{"compound": "Cs2SiF6", "space_group": "Fm-3m, No. 225", "method": "HSE06@PBE", "calculated E_g (direct) [eV]": 9.412}
{"compound": "rock-salt KBr", "method": "rSCAN", "calculated E_g (direct) [eV]": 5.036, "lab value": "band gap = 7.4 eV (rock salt, mostly low-temperature values)"}